DFT results

- gallium zinc oxide (amorphous, 5 Ga per 1 Zn), Ga atom (bonded to 4 O at 1.79 to 1.89 Å) (the higher in coupling of 2 such), defect-free, melt-quenched sample 2: LAK on r²SCAN geometries (remark: such values missed their lab check; a learned potential made the glass) NQCC C_Q for Ga-71 19.5 MHz
- interstitial C at the Σ11 (113)[1-10] symmetric tilt grain boundary in L12 Al3Sc, with 1.81 solute atoms per square nanometre: r²SCAN closest C-Al approach 2.04 Å, closest C-Sc approach 2.21 Å, Bader charge of the C solute -3.23 e, Δδn (normal expansion, relative to clean GB) 0.11 Å
- wurtzite gallium(III) nitride in P63mc, defect pair of a missing nitrogen atom and indium replacing gallium, spin magnetic moments of 1 and 0 μB in charge states +2 and +1, respectively: HSE06 (remark: such values missed their lab check) relaxation energy in charge state +2, from the equilibrium geometry of charge state +1 0.66 eV, mean number of phonons emitted (Huang–Rhys factor) on relaxing in charge state +2 from the charge +1 geometry 28, effective phonon energy ħΩ in charge state +2, along the +2/+1 configuration coordinate 20 meV, relaxation energy in charge state +1, from the equilibrium geometry of charge state +2 0.81 eV, mean number of phonons emitted (Huang–Rhys factor) on relaxing in charge state +1 from the charge +2 geometry 30, effective phonon energy ħΩ in charge state +1, along the +2/+1 configuration coordinate 24 meV
- peroxide O-O bond arising from self-trapping of holes (net charge +2) in amorphous In-Ga-Zn-O with [In]:[Ga]:[Zn] = 1:3:6, on atoms within a few Å of an O site at the top of the valence band, originally bonded to Zn at 1.95 Å, Zn at 1.96 Å, Zn at 2.04 Å, Zn at 2.06 Å, Fermi level at the conduction band minimum, against the perfect film: HISS (remark: a learned potential made the glass; not checked against measurements, and a related check on crystals missed; one site in one model) formation energy at charge +2 5.32 eV
- NbC in Fm-3m, (100) surface, 15.7 Å slab, relaxed in the 1×1 cell, cut between atomic planes 2.24 Å apart, with Nb and C outermost on both sides, for the outermost C atom: r²SCAN outward displacement from the ideal bulk position 0.01 Å, in-plane displacement from the bulk position 0.00 Å, net Bader charge -1.71 e, d_min(C-Nb) 2.248 Å
- gas-phase reaction Ru(EtCp)Et(CO)2 → Ru(EtCp)H(CO)2 + C2H4: ωB97M(2)//PBE0-D3(BJ) (remark: not checked against measurements) heat of reaction at 298 K (ΔH, negative if exothermic) 67.3 kJ/mol
- the gas-phase dissociation BH2Ph → BH2 + Ph: PBE0-D3(BJ)//ωB97X-D3(BJ) (remark: not checked against measurements) bond cleavage energy at 0 K 5.03 eV
- gas-phase ion-pair formation e⁻ + AsMe2(iPr) → AsMe2⁻ + iPr⁺ + e⁻: PBE0-D3(BJ)//ωB97X-D3(BJ) (remark: not checked against measurements) minimum energy thermochemically required for the reaction at 0 K 9.23 eV
- one added water molecule (whole or as two hydroxyls) in amorphous InGaZnO4 (cooled at 270 K/ps), at a site beside a void where it rests at charge 0 as two hydroxyls, with O bonded to Ga at 2.04 Å, In at 2.15 Å, In at 2.27 Å, and O bonded to Zn at 2.00 Å, In at 2.22 Å, In at 2.35 Å, Fermi level at the conduction band minimum, against water vapour: HISS (remark: a learned potential made the glass; not checked against measurements, and a related check on crystals missed; without dispersion; one site in one model) formation energy at charge 0 -1.47 eV
- the reaction NH3* → NH2* + H* on Rh(111) precovered with 3.0 CH2CHCH2 per nm², 1.01 nm² cell: harmonic transition-state theory on rev-vdW-DF2 (remark: this method missed its lab check on clean surfaces' barriers) 200 °C forward rate constant, log10(k/s⁻¹) 3.5, 300 °C forward rate constant, log10(k/s⁻¹) 5.3, 400 °C forward rate constant, log10(k/s⁻¹) 6.6, log10 kb (s⁻¹ per site, unit coverages) at 300 °C 4.1, log10 of the unblocked reaction probability per gas-surface encounter at 300 °C (no blocking by the layer) -5.1
- the aqueous cleavage of the Si-O bond of Si(OSiH3)F2-OSiH3 (a cluster model of SiO2) by HF with H3O⁺, 3 further explicit waters, etchant at 1 mol/L, its parts already together, associative path: r²SCAN-D4/SMD//B3LYP-D4 (remark: this method missed its lab check) Gibbs free energy of association of the separated reactants into the reactant complex at 25 °C 33.3 kJ/mol, ΔG‡(TS1) vs. separated reactants (Si–F formation + H transfer, 25 °C) 47.6 kJ/mol, free energy of intermediate 1 (adduct) at 25 °C with respect to the separated reactants 40.6 kJ/mol, G_rel of the 2nd TS (H transfer, 25 °C, reference: reactants at infinite separation) 39.4 kJ/mol, Gibbs free energy change from the separated reactants to the second intermediate, an adduct, at 25 °C 42.0 kJ/mol, TS3 free energy vs. free reactants (Si-O bond rupture, 25 °C) 50.1 kJ/mol
- HNEtMe adsorbed on bare NiAl(110), molecularly adsorbed at 1.08 per nm²: r²SCAN+rVV10 shortest interfacial N-Al bond, adsorbate N to substrate Al 2.11 Å, largest change in C-N bond length on adsorption 0.030 Å, largest change in C-H bond length on adsorption -0.013 Å
- alpha-quartz SiO2 in P3221, Zr on Si's site next to a vacancy of Si, charge -1, spin 1/2, about C1 symmetry, nucleus: Si with 4 O at 1.61 Å, 3.26 Å from the atom with the most spin: PBEsol on HSE06 geometries (remark: the isotropic part lacks core polarization) isotropic hyperfine constant a(²⁹Si) 0.47 MHz, axial component b of the ²⁹Si hyperfine tensor (A∥ = a + 2b) -0.31 MHz
- gas-phase ion-pair formation e⁻ + TaCl4(OiPr) → TaCl3(OiPr)⁺ + Cl⁻ + e⁻: PBE0-D3(BJ)//ωB97X-D3(BJ) (remark: not checked against measurements) minimum energy thermochemically required for the reaction at 0 K 6.63 eV
- the fcc Cu(111) / fcc Ir(111) junction, listed from the bottom up, coherent, strained by up to 3.8%, close-packed rows parallel: PBEsol + Landauer transport (remark: the same calculation in r2SCAN missed its lab check; an idealized interface) specific resistance (resistance × area) 0.437 fΩ m², electron reflection coefficient R (mean), bottom Cu side incidence 20.2 %, average reflection probability R for electrons incident from the upper Ir side 56.7 %, ballistic Landauer conductance per unit area 0.8798 ×10¹⁵ S/m²
- bare Cu(111) slab, Cl atom (bonded to Mo, and to Cu of the surface; one of 2 alike) of intact adsorbed MoOCl4, adsorbate coverage of 1.14 per nm²: r²SCAN on r²SCAN+rVV10 geometries (remark: at best metastable, as a reacted form is lower) initial-state Bader charge of Cl (no core hole) -0.55 e, net Bader charge of the core-ionized chlorine atom, core-hole charge included -0.02 e, Bader electrons gained by the adsorbate upon core-hole creation (overestimates the charge transfer) 0.61